Computed values

Within GGA-PBE, hexagonal Pb3CuZr5 [P6_3/mcm, No. 193] ((10-10) plane strained biaxially by -1%) is found to have an average DOS within approximately ±0.4 eV of the Fermi level of 0.771 states/eV per atom, a strain energy of 2.911 meV atom⁻¹ and a mean in-plane normal stress in the tension-positive convention of -2.142 GPa. monoclinic MoHf3N2 [Cc, No. 9] (in the unit cell of Hf3ZrN2) was studied in GGA-PBE, where its average DOS within approximately ±0.4 eV of the Fermi level equals 0.510 states/eV per atom.